{"formula": "rhombohedral In2Ti2N", "sg": "R-3m", "xc": "r²SCAN", "distance between the nearest titanium and nitrogen atoms [Å]": 2.11, "minimum In–In interatomic distance [Å]": 2.81}
{"formula": "monoclinic Be2ZnSe3", "sg": "Cc", "xc": "r²SCAN", "distance between the nearest beryllium and selenium atoms [Å]": 2.22, "distance between the nearest zinc and selenium atoms [Å]": 2.42}
{"formula": "chalcopyrite SnMgAs2", "sg": "I-42d", "xc": "r2SCAN+rVV10", "distance between the nearest magnesium and arsenic atoms [Å]": 2.61, "distance between the nearest tin and arsenic atoms [Å]": 2.61}
{"formula": "orthorhombic Ba2SiO4", "xc": "r²SCAN", "distance between the nearest silicon and oxygen atoms [Å]": 1.63, "distance between the nearest barium and oxygen atoms [Å]": 2.64}
{"formula": "FeTi2(PO4)3", "sg": "R-3c", "xc": "r²SCAN", "distance between the nearest phosphorus and oxygen atoms [Å]": 1.52, "distance between the nearest titanium and oxygen atoms [Å]": 1.91, "distance between the nearest iron and oxygen atoms [Å]": 2.18}
{"formula": "GaAlSe3", "sg": "Cmc21", "xc": "r2SCAN+rVV10", "distance between the nearest gallium and selenium atoms [Å]": 2.35, "distance between the nearest aluminum and selenium atoms [Å]": 2.51}
{"formula": "pilsenite (Bi4Te3)", "xc": "r2SCAN+rVV10", "minimum Bi–Bi interatomic distance [Å]": 3.05, "distance between the nearest bismuth and tellurium atoms [Å]": 3.08}
{"formula": "Sr2Ag2NiO2Se2", "sg": "I4/mmm", "xc": "r²SCAN", "distance between the nearest nickel and oxygen atoms [Å]": 2.05, "distance between the nearest strontium and oxygen atoms [Å]": 2.58, "distance between the nearest silver and selenium atoms [Å]": 2.77}
{"formula": "orthorhombic Ta2Ba3S7", "sg": "Cmmm", "xc": "r2SCAN+rVV10", "distance between the nearest tantalum and sulfur atoms [Å]": 2.37, "distance between the nearest barium and sulfur atoms [Å]": 3.23}
{"formula": "HgRh2Se4", "sg": "Fd-3m", "xc": "r²SCAN", "distance between the nearest rhodium and selenium atoms [Å]": 2.50, "distance between the nearest mercury and selenium atoms [Å]": 2.65}
{"formula": "Ba5Nb4O15", "sg": "P-3m1", "xc": "r²SCAN", "distance between the nearest niobium and oxygen atoms [Å]": 1.84, "distance between the nearest barium and oxygen atoms [Å]": 2.72}
{"formula": "Sr2CuOsO6", "sg": "I4/m", "xc": "r²SCAN", "distance between the nearest osmium and oxygen atoms [Å]": 1.91, "distance between the nearest copper and oxygen atoms [Å]": 1.96, "distance between the nearest strontium and oxygen atoms [Å]": 2.60}
{"formula": "orthorhombic Ba2AsSe3Br", "sg": "Pnma", "xc": "r2SCAN+rVV10", "distance between the nearest arsenic and selenium atoms [Å]": 2.38, "distance between the nearest barium and selenium atoms [Å]": 3.24, "distance between the nearest barium and bromine atoms [Å]": 3.29}
{"formula": "monoclinic MoNb2S6", "sg": "C2/m", "xc": "r2SCAN+rVV10", "distance between the nearest niobium and sulfur atoms [Å]": 2.37, "distance between the nearest molybdenum and sulfur atoms [Å]": 2.46}
{"formula": "cubic BaGe2S5", "sg": "Fd-3m", "xc": "r2SCAN+rVV10", "distance between the nearest germanium and sulfur atoms [Å]": 2.15, "distance between the nearest barium and sulfur atoms [Å]": 3.23}
{"formula": "MgP2O6", "sg": "C2/c", "xc": "r²SCAN", "distance between the nearest phosphorus and oxygen atoms [Å]": 1.47, "distance between the nearest magnesium and oxygen atoms [Å]": 1.99}
{"formula": "orthorhombic BiAg2Na4P", "sg": "Amm2", "xc": "r²SCAN", "distance between the nearest silver and phosphorus atoms [Å]": 2.45, "distance between the nearest silver and bismuth atoms [Å]": 2.78, "minimum Na–Na interatomic distance [Å]": 3.09, "distance between the nearest sodium and phosphorus atoms [Å]": 3.09}
{"formula": "orthorhombic TaTiO4", "sg": "Cmmm", "xc": "r²SCAN", "distance between the nearest tantalum and oxygen atoms [Å]": 1.99, "distance between the nearest titanium and oxygen atoms [Å]": 2.00}
{"formula": "orthorhombic IrNbS4", "sg": "Pmn21", "xc": "r2SCAN+rVV10", "distance between the nearest niobium and sulfur atoms [Å]": 2.34, "distance between the nearest iridium and sulfur atoms [Å]": 2.38}
{"formula": "trigonal Mo3InLiO8", "sg": "P3m1", "xc": "r²SCAN", "distance between the nearest lithium and oxygen atoms [Å]": 1.81, "distance between the nearest molybdenum and oxygen atoms [Å]": 1.96, "distance between the nearest indium and oxygen atoms [Å]": 2.15}
{"formula": "rhombohedral IrFeSr2", "sg": "R3m", "xc": "r2SCAN+rVV10", "distance between the nearest iron and iridium atoms [Å]": 2.42, "distance between the nearest strontium and iron atoms [Å]": 3.20, "distance between the nearest strontium and iridium atoms [Å]": 3.20}
{"formula": "monoclinic MoCr3La2Sr2O12", "sg": "C2/m", "xc": "r2SCAN+U", "distance between the nearest molybdenum and oxygen atoms [Å]": 1.90, "distance between the nearest chromium and oxygen atoms [Å]": 1.94, "distance between the nearest lanthanum and oxygen atoms [Å]": 2.41, "distance between the nearest strontium and oxygen atoms [Å]": 2.56}
{"formula": "Li2Y5In9", "sg": "P4/nmm", "xc": "r²SCAN", "minimum Li–Li interatomic distance [Å]": 2.76, "distance between the nearest lithium and indium atoms [Å]": 2.77, "minimum In–In interatomic distance [Å]": 2.98, "distance between the nearest yttrium and indium atoms [Å]": 3.10}
{"formula": "cubic Ca3AsCl3", "sg": "Pm-3m", "xc": "r2SCAN+rVV10", "distance between the nearest calcium and arsenic atoms [Å]": 2.86, "distance between the nearest calcium and chlorine atoms [Å]": 2.86}
{"formula": "monoclinic MnCaCl6", "sg": "C2", "xc": "r2SCAN+U+rVV10", "distance between the nearest manganese and chlorine atoms [Å]": 2.29, "distance between the nearest calcium and chlorine atoms [Å]": 2.70}
{"formula": "monoclinic CdLa2Cl8", "sg": "C2/m", "xc": "r2SCAN+rVV10", "distance between the nearest cadmium and chlorine atoms [Å]": 2.65, "distance between the nearest lanthanum and chlorine atoms [Å]": 2.77}
{"formula": "monoclinic TaMnS4", "sg": "P2/m", "xc": "r2SCAN+rVV10", "distance between the nearest manganese and sulfur atoms [Å]": 2.40, "distance between the nearest tantalum and sulfur atoms [Å]": 2.41}
{"formula": "monoclinic MnAgTe4", "sg": "C2/m", "xc": "r2SCAN+rVV10", "distance between the nearest silver and tellurium atoms [Å]": 2.71, "distance between the nearest manganese and tellurium atoms [Å]": 2.75}
{"formula": "tetragonal BiTi", "sg": "P4/nmm", "xc": "r2SCAN+rVV10", "minimum Ti–Ti interatomic distance [Å]": 2.88, "distance between the nearest titanium and bismuth atoms [Å]": 2.93}
{"formula": "rhombohedral PaNBr", "sg": "R-3m", "xc": "r2SCAN+rVV10", "distance between the nearest protactinium and nitrogen atoms [Å]": 2.21, "distance between the nearest protactinium and bromine atoms [Å]": 3.05}
{"formula": "Mg2TaN3", "sg": "C2/m", "xc": "r²SCAN", "distance between the nearest tantalum and nitrogen atoms [Å]": 2.09, "distance between the nearest magnesium and nitrogen atoms [Å]": 2.16}
{"formula": "inverse spinel Fe3O4", "xc": "r²SCAN", "distance between the nearest iron and oxygen atoms [Å]": 1.88}